Simulation summary

Crystal, Space group, System, Functional, Remark, Result
SiO₂ (silica), No. 92, "tetragonal α-cristobalite, [110] tension, other five stress components relaxed", DFT-r2SCAN, on a k-mesh that may miss the band edges; past the first instability in r2SCAN, computed energy gap Eg at tensile strain ε = 7.5% 6.07 eV; computed energy gap Eg at tensile strain ε = 10% 5.95 eV; computed energy gap Eg at tensile strain ε = 12.5% 5.83 eV; computed energy gap Eg at tensile strain ε = 13.1% 5.80 eV; computed energy gap Eg at tensile strain ε = 13.8% 5.76 eV; computed energy gap Eg at tensile strain ε = 14.4% 5.73 eV
SiC, F-43m, "in tension along [211], other stresses relaxed", HSE06 on r²SCAN geometries, on a coarse k-mesh that may miss the band edges, band gap at the r2SCAN maximum stress 1.80 eV